Computed values

DFT (PBE) gives BaPbTi2O6 (space group #25) a volume of 13.9 Å³/atom.